Calculated properties

We ran LAK on VNbWP₃ (R3, no. 146) and found that its average DOS within approximately ±0.4 eV of the Fermi level is 0.436 states/eV per atom.
We ran rVV10 on CSi₃ (P2/m, no. 10) and found that its average DOS within approximately ±0.4 eV of the Fermi level is 0.146 states/eV per atom.
When Ta₂NbMo₃ (P4/mmm, no. 123) is calculated with DFT-LDA, the average DOS within approximately ±0.4 eV of the Fermi level is 0.722 states/eV per atom.
When Ti₂NbIr₉ (P-3m1, no. 164) is calculated with TPSS, the average DOS within approximately ±0.4 eV of the Fermi level is 0.583 states/eV per atom.